formula  symmetry  functional  result
Hg2MoO5  P-1, triclinic  r²SCAN  volume 16.3 Å³ per atom
CsBiAlF7  P3, trigonal  r²SCAN  volume 18.0 Å³ per atom
NaAu3Se2  C2/m, monoclinic  r²SCAN  density 8.39 g/cm³; energy above competing phases 23 meV/atom; cohesive energy 3.12 eV/atom
CsCr2F6  Imma, orthorhombic  r2SCAN+U  calculated band gap 0.09 eV